First-principles data

crystal  symmetry  system  method  remark  result
GaN  -  Zn–Sn defect pair (Zn_Ga–Sn_Ga), charge 0, atom: N with 2 Ga at 1.93 Å, 1 Sn at 2.02 Å and 1 Zn at 2.04 Å, 2.0 Å from the defect  r2SCAN meta-GGA  -  ground-state Bader charge of N -1.58 e; N Bader charge variation ΔQ with respect to the perfect lattice 0.03 e
β-Si₃N₄(0001) (6.0 NH₂/nm², 6.0 NH/nm²)  -  N atom (in a molecule with no bond to the surface; bonded to 2 C and Hf; one of 3 alike) of intact adsorbed HfCp(NMe2)3, at a coverage of 0.67/nm²  r²SCAN on r²SCAN+rVV10 geometries  -  Bader charge on N in the ground state -1.30 e; final-state partial charge on N from Bader analysis, including the charge of the core hole -1.20 e; adsorbate Bader electron gain in the core-hole state (overstates charge transfer) 0.05; highest minus lowest initial-state N 1s core-level shift (CLS) among like atoms 0.23 eV
Mo(110)/a-SiO₂/Mo(110) (+1.8 O/nm²)  -  added N atom (bonded to 1 Si at 1.74 Å and 3 Mo at 2.14 Å; 1.5 Å outside the electrode's outer plane) at N on O's site (1.5 Å outside the electrode's outer plane) in a stack  r2SCAN meta-GGA  one small model of the interface; the stack has a lower, rebuilt form  Bader charge on N in the ground state -1.83 e
α-cristobalite SiO₂(101) slab with single (Q3) silanols at a coverage of 4.9 nm⁻²  -  N atom (in C6H16HfN2O; bonded to 2 C and Hf; N-C 1.44 to 1.45 Å, N-Hf 2.16 Å) of the adsorbed product of the step O-Hf(NEtMe)3* + O → O-HfO(NEtMe)2* + NEtMe (earlier: Hf(NEtMe)4 binds at O-H and loses NEtMe as HNEtMe), at a coverage of 0.61/nm²  r²SCAN on r²SCAN+rVV10 geometries  the product may have lower forms  Bader charge on N in the ground state -1.07 e; local spin magnetic moment on N in the ground state 0.46 Bohr magnetons
one additional N atom incorporated in an amorphous W₄N matrix  -  one cell, lowest-energy site, 5 × W at 2.03, 2.04, 2.05, 2.05, 2.16 Å  r2SCAN meta-GGA  a learned potential made the glass  N Bader charge -1.55 e; estimated nitrogen partial volume v_N 3.1 Å^3; maximum host-atom displacement d_max (found for tungsten) 0.29 Å
AlN  -  P-on-N substitution, charge +4, atom: N with 1 P at 1.76 Å and 3 Al at 1.87 to 1.98 Å, 1.8 Å from the defect  r2SCAN meta-GGA  metastable, as the same atoms form a lower defect  ground-state Bader charge of N -2.21 e; N Bader charge variation ΔQ with respect to the perfect lattice 0.19 e
a-InGaZnO₄ (6.9 OH/nm²)  -  N atom (in C4H13N2OZr; bonded to 2 C and Zr) of the adsorbed product of the step O-Zr(NMe2)3* + H2O → O-Zr(NMe2)2(OH)* + HNMe2 (earlier: Zr(NMe2)4 binds at O-H and loses NMe2 as HNMe2), at a coverage of 0.86/nm²  r²SCAN on r²SCAN+rVV10 geometries  one small patch, and a learned potential made the glass; the surface is metastable, as it has a lower form; the product may have lower forms  Bader charge on N in the ground state -1.31 e; final-state partial charge on N from Bader analysis, including the charge of the core hole -1.22 e; adsorbate Bader electron gain in the core-hole state (overstates charge transfer) 0.20
bare Cu(111) surface  -  N atom (bonded to 2 C and As, and to Cu of the surface) of intact adsorbed As(NMe2)3, at a coverage of 1.14/nm²  r²SCAN on r²SCAN+rVV10 geometries  -  Bader charge on N in the ground state -1.18 e; final-state partial charge on N from Bader analysis, including the charge of the core hole -1.15 e; adsorbate Bader electron gain in the core-hole state (overstates charge transfer) 0.60
a-Al₂O₃ (7.2 OH/nm²)  -  N atom (bonded to 2 C and Hf; accepting an H bond from O; one of 4 alike) of intact adsorbed Hf(NEt2)4, at a coverage of 0.45/nm²  r²SCAN on r²SCAN+rVV10 geometries  one small patch, and a learned potential made the glass; the surface is metastable, as it has a lower form; at best metastable, as a reacted form is lower  Bader charge on N in the ground state -1.29 e; final-state partial charge on N from Bader analysis, including the charge of the core hole -1.21 e; adsorbate Bader electron gain in the core-hole state (overstates charge transfer) 0.11; highest minus lowest initial-state N 1s core-level shift (CLS) among like atoms 0.45 eV
pristine p(2×2)-reconstructed Si(100) with buckled dimers  -  N atom (in C4H12NSi; bonded to 2 C and Si, and to Si of the surface) of reacted SiH2(NEt2)2 (split into C4H12NSi (on Si) and C4H10N (on Si)), at a coverage of 0.42/nm²  r²SCAN on r²SCAN+rVV10 geometries  other products may be lower  Bader charge on N in the ground state -1.61 e; final-state partial charge on N from Bader analysis, including the charge of the core hole -1.38 e; adsorbate Bader electron gain in the core-hole state (overstates charge transfer) 0.43
clean (100) surface of TiN  -  surface N atom (bonded to 5 Ti, and to W of the adsorbate; level with the adsorbate-free surface's top heavy atom) beside intact adsorbed WOCl4, at a coverage of 0.86/nm²  r²SCAN on r²SCAN+rVV10 geometries  -  Bader charge on N in the ground state -1.80 e; final-state partial charge on N from Bader analysis, including the charge of the core hole -1.51 e
bare Co(0001) surface  -  N atom (bonded to N, and to 3 Co of the surface) of intact adsorbed N2O, at a coverage of 1.19/nm²  r²SCAN on r²SCAN+rVV10 geometries  at best metastable, as a reacted form is lower  Bader charge on N in the ground state -0.66 e; final-state partial charge on N from Bader analysis, including the charge of the core hole -0.82 e; adsorbate Bader electron gain in the core-hole state (overstates charge transfer) 0.89
distorted cubic TaN(100) without adsorbates  -  N atom (bonded to Ta of the surface) of adsorbed atomic N, at a coverage of 0.65/nm²  r²SCAN on r²SCAN+rVV10 geometries  the thin slab distorts; the surface is metastable, as it has a lower form; a bond of the surface opens  Bader charge on N in the ground state -1.09 e; final-state partial charge on N from Bader analysis, including the charge of the core hole -0.98 e; adsorbate Bader electron gain in the core-hole state (overstates charge transfer) 0.89
hydroxylated (1̄11) face of monoclinic-phase HfO₂ bearing 2.3 terminal and 2.3 bridging OH groups per square nanometer  -  N atom (in C6H19N3OTa; bonded to 2 C and Ta, and to Hf of the surface) of the adsorbed product of the step O-Ta(NMe2)4* + H2O → O-Ta(NMe2)3(OH)* + HNMe2 (earlier: Ta(NMe2)5 binds at O-H and loses NMe2 as HNMe2), at a coverage of 0.76/nm²  r²SCAN on r²SCAN+rVV10 geometries  the product may have lower forms  Bader charge on N in the ground state -1.31 e; final-state partial charge on N from Bader analysis, including the charge of the core hole -1.22 e; adsorbate Bader electron gain in the core-hole state (overstates charge transfer) 0.22
Ru(0001) with a quarter monolayer of atomic oxygen adsorbed at hcp hollows in a (2×2) arrangement  -  N atom (bonded to 2 C and Si) of intact adsorbed SiH2(NEt2)2, at a coverage of 0.57/nm²  r²SCAN on r²SCAN+rVV10 geometries  partly dissociated, with a bond stretched by over 18%; at best metastable, as a reacted form is lower; a bond of the surface opens  Bader charge on N in the ground state -1.56 e; final-state partial charge on N from Bader analysis, including the charge of the core hole -1.35 e; adsorbate Bader electron gain in the core-hole state (overstates charge transfer) 0.57
ZrHfO₄  Pc  Si–N defect pair (Si_Hf–N_O), polar orthorhombic phase, Hf and Zr in alternate (001) planes, charge +3, on the O site with 2 Hf at 2.04 to 2.13 Å and 1 Zr at 2.17 Å, atom: N with 2 O at 1.46 to 1.47 Å and 1 Si at 1.81 Å, part of the defect  r2SCAN meta-GGA  -  ground-state Bader charge of N -0.39 e